ZrO2 with the monoclinic P21/c structure and 12.5% cationic substitution by Ce, clamped to the polar phase's (001) plane at -2% biaxial strain, in its own lowest orientation, one quasi-random Zr28Ce4O64 cell | r2SCAN+rVV10 (remark: the monoclinic phase is strongly distorted) | density ρ 6.107 g/cm3 | effective polar phonon frequency 330 cm^-1
am-In2O3, O atom (bonded to 4 In; 3.28 Å from the defect) at an O vacancy holding one H (charge -1; as H on metal; the missing O was bonded to 3 In; nearest metals In at 1.4 Å, In at 1.9 Å, In at 2.3 Å, In at 3.1 Å and In at 3.8 Å) | LAK on r2SCAN geometries (remark: such values missed their lab check; a learned potential made the glass; metals trap two of the electrons, and in HSE06 such forms are almost never as stable as charge +1) | ¹⁷O C_Q 3.59 MHz
pair of neutral Mn and Tc atoms in vacuum, lowest electronic state found | scalar-relativistic r2SCAN | E_HOMO at R = 1.2 Å -3.08 eV | E_HOMO at R = 1.3 Å -2.90 eV | E_HOMO at R = 1.4 Å -3.01 eV | E_HOMO at R = 1.5 Å -3.27 eV | E_HOMO at R = 1.6 Å -3.45 eV | E_HOMO at R = 1.8 Å -3.36 eV
an NbOI2-type monolayer of NbOBr2, at +4% biaxial strain, uniform polarization reversal at fixed lattice, s is the path length over all atoms | r2SCAN+rVV10 (remark: not checked against measurements) | polar displacement of the metals along the metal-oxygen chain axis at s = 0.09 Å 0.22 Å | polar displacement of the metals along the metal-oxygen chain axis at s = 0.15 Å 0.19 Å | polar displacement of the metals along the metal-oxygen chain axis at s = 0.25 Å 0.12 Å | polar displacement of the metals along the metal-oxygen chain axis at s = 0.39 Å 0.03 Å | polar displacement of the metals along the metal-oxygen chain axis at s = 0.48 Å 0.00 Å
Al-substituted 3C-SiC (F-43m, 0.926% of the Si sublattice, dopant concentration 4.5×10²⁰ cm⁻³), periodic array of neutral dopants, at the undoped r2SCAN lattice | r2SCAN meta-GGA (remark: the same calculation in HSE06 missed its lab check) | effect of spin-orbit interaction on the optical effective mass m*_opt (pure host, rigid bands, equal hole count) 2 %
reactant complex of the gas-phase ligand exchange Ir(acac)(CO)2 + Al(CH3)2Cl → IrCl(CO)2 + Al(acac)(CH3)2, singlet; acac: acetylacetonate | ωB97X-D3(BJ) | ΔS(298 K, 1 bar) relative to separated reactants -193.2 J/(mol K) | Hirshfeld charge of the first reactant fragment 0.33 e
amorphous In-Ga-Zn-O (In:Ga:Zn = 1:3:6), Zn atom (neighbours O at 1.92, 1.96, 2.00 and 2.27 Å; nearest metal Zn at 2.83 Å), defect-free, quenched sample 1 | r2SCAN ΔSCF (remark: not checked against measurements; a learned potential made the glass) | core-electron binding energy shift ΔCEBE of Zn 2p from the Zn mean in the defect-free film 0.60 eV
β-Si3N4(0001) with a NH2 coverage of 6.0 nm⁻² and a NH coverage of 6.0 nm⁻², etch step (*N)Si(OH)3 + HCOOH(g) → *NH + Si(OCHO)(OH)3(g) (HCOOH breaking the last Si-N back bond; once the site has reacted with 2 H2O), 1.50 nm² cell | ωB97M-V//r2SCAN+rVV10 with a CCSD(T) cluster correction (remark: r2SCAN+rVV10 missed its lab check on barriers) | E_a from the adsorbed state 1.62 eV | transition-state energy relative to the separated reactants 0.82 eV | E_TS − E_products(ads) 1.95 eV